Simulation summary

DFT-r2SCAN run on Au4 Ga4 La3 (space group Immm, no. 71) finished: CIE 1976 lightness = 77, a* coordinate in CIELAB color space = -2, color parameter b* = 5, CIELAB chroma = 6
r²SCAN+rVV10 run on CsCmTe2 (space group P63/mmc) finished: size of the spin moment μS per curium atom with spin-orbit interaction included = 6.69 Bohr magnetons
DFT-r2SCAN run on Ir1 Ni2 Zn3 Zr3 (space group P6̄2m, no. 189) finished: average QTAIM atomic volume of Zr = 14.1 Å^3, average QTAIM atomic volume of Ni = 17.6 Å^3, average QTAIM atomic volume of Ir = 21.6 Å^3, average QTAIM atomic volume of Zn = 14.6 Å^3
r²SCAN+rVV10 run on K3Ce3GeS8 (space group R-3m) finished: Vzz(K) = -1.57 ×10²¹ V/m², potassium electric field gradient (EFG) asymmetry parameter = 0.32, modulus of the potassium nuclear quadrupole coupling e²Qq/h = 2.29 MHz, highest nuclear quadrupole resonance frequency of potassium = 1.17 MHz, Vzz(Ge) = -1.38 ×10²¹ V/m², germanium electric field gradient (EFG) asymmetry parameter = 0.00
DFT-r2SCAN run on Co7 Pt3 (space group C2/m, no. 12) finished: μ_0M_s = 1.41 T, spin polarization at the Fermi level = -65 %
DFT-r2SCAN run on F47 La6 Zr8 (space group C2, no. 5) finished: per-atom electron population of the occupied F(2p) states = 5.5, normalized first moment of the occupied F 2p projected density of states about EF = -7.88 eV
DFT-r2SCAN run on Ag1 Hf3 Mo2 (space group P4/mmm, no. 123) finished: worst-axis resistivity scaling figure of merit ρ0 × λ = 16.9 ×10⁻¹⁶ Ω m²
DFT-r2SCAN run on Cu1 Ni3 (space group Pmm2, no. 25) finished: interband contribution to ε2 at 0.5 eV = 91, interband contribution to ε2 at 0.75 eV = 46, interband contribution to ε2 at 1 eV = 34, interband contribution to ε2 at 1.25 eV = 31, interband contribution to ε2 at 1.5 eV = 28, interband contribution to ε2 at 2 eV = 19